First-principles data

r²SCAN+rVV10 run on clean GaAs(111)B-2×2, neutral Ge atom on Ga's site, 1.66 nm² cell finished: avg. Ge-host bond length (Ge in atomic layer 2) = 2.43 angstrom